Task: estimate the r2SCAN result for NiBaSi in P2_13, No. 198.
Answer: formation energy -0.52 eV per atom

Task: estimate the r2SCAN+SOC result for Bi2ZrNb3P2 in P3m1, No. 156.
Answer: formation energy -0.61 eV per atom

Q: What does PET-MAD-S 1.6+D3(BJ) (machine-learned potential) give for LiCsSe in Cmcm, No. 63?
A: The formation energy is -1.21 eV per atom.

Task: estimate the SevenNet-0 (machine-learned potential) result for CuAuPb2S2F2 in P-4m2, No. 115.
Answer: formation energy -0.92 eV per atom

Q: What does PBEsol give for In4Lu in P2_1/m, No. 11?
A: The formation energy is -0.25 eV per atom.

Q: What does MACE-MPA-0 (machine-learned potential) give for BiGaCo2Nb2 in I-42d, No. 122?
A: The formation energy is -0.12 eV per atom.

Q: What does PBEsol give for Co4V3Ge2Si2 in Immm, No. 71?
A: The formation energy is -0.43 eV per atom.

Q: What does MS1 give for RhRuTiB in F-43m, No. 216?
A: The formation energy is -0.40 eV per atom.

Task: estimate the r2SCAN result for GaPt2Mg2 in Immm, No. 71.
Answer: formation energy -0.85 eV per atom

Task: estimate the vdW-DF2 result for GaAlAu4 in Pmc2_1, No. 26 (remark: doubtful: it includes the strain energy of another functional's geometry).
Answer: formation energy -0.05 eV per atom

Q: What does MACE-MPA-0 (machine-learned potential) give for Sn2SiSe3S in Cc, No. 9?
A: The formation energy is -0.42 eV per atom.

Task: estimate the LDA result for As10Te3 in R-3m, No. 166 (remark: doubtful: it includes the strain energy of another functional's geometry).
Answer: formation energy 0.03 eV per atom

Task: estimate the LDA result for Cu3V in Fm-3m, No. 225 (remark: doubtful: it includes the strain energy of another functional's geometry).
Answer: formation energy 0.16 eV per atom

Q: What does r2SCAN+D3(BJ) give for In2TeSe in P-6m2, No. 187?
A: The formation energy is -0.54 eV per atom.

Task: estimate the PBEsol result for Ga5NiTaTi in P4/mmm, No. 123.
Answer: formation energy -0.22 eV per atom

Task: estimate the PBEsol result for NiCo2PdGe4 in Pm, No. 6.
Answer: formation energy -0.36 eV per atom

Q: What does HSE06 give for In8Rh4Ir2SrBa in P2/m, No. 10?
A: The formation energy is -0.46 eV per atom.

Q: What does HSE06 give for lutetium dodecaboride in Fm-3m, No. 225?
A: The formation energy is -0.24 eV per atom.

Q: What does PBEsol give for Cu3Hg5 in P4/mmm, No. 123?
A: The formation energy is 0.13 eV per atom.

Task: estimate the SevenNet-0 (machine-learned potential) result for IrNiCo in P3m1, No. 156.
Answer: formation energy 0.09 eV per atom

Q: What does HSE06 give for InNi4 in Imma, No. 74 (remark: doubtful: it includes the strain energy of another functional's geometry)?
A: The formation energy is -0.07 eV per atom.

Q: What does PBEsol give for CuGdO2 in R-3m, No. 166?
A: The formation energy is -2.38 eV per atom.

Q: What does HSE06 give for Pt2Ta in Fd-3m, No. 227 (remark: doubtful: it includes the strain energy of another functional's geometry)?
A: The formation energy is -0.33 eV per atom.

Q: What does LDA give for VRb3SeTe3 in R3m, No. 160?
A: The formation energy is -0.77 eV per atom.